Computed values

At the r²SCAN level, InN (P63mc) (wurtzite structure, in tension along [10-10], other stresses relaxed) shows a distance between the In-N neighbours that the load stretches most (at 0% tensile strain) of 2.161 Å, a distance between the In-N neighbours that the load stretches most (at 1% tensile strain) of 2.166 Å, a distance between the In-N neighbours that the load stretches most (at 2.5% tensile strain) of 2.175 Å, a distance between the In-N neighbours that the load stretches most (at 5% tensile strain) of 2.192 Å, a distance between the In-N neighbours that the load stretches most (at 7.5% tensile strain) of 2.211 Å and a distance between the In-N neighbours that the load stretches most (at 10% tensile strain) of 2.235 Å.